Computed values

Q: What does HSE06 on r2SCAN geometries give for crystalline GaAlAs2 (P-4m2) with 6.8×10²⁰ cm⁻³ of S impurities at 3.12% As-site occupancy (ordered alloy, periodic array of neutral dopants, at the undoped r2SCAN lattice, no spin-orbit coupling) (remark: this method missed its lab check; the sampled k-points may miss some valleys)?
A: The rise of the absorption edge (undoped host with as many electrons in jellium) is 0.335 eV, the optical effective mass (undoped host with as many electrons in jellium) is 0.323 m_e and the unscreened plasma energy (undoped host with as many electrons in jellium) is 1.71 eV.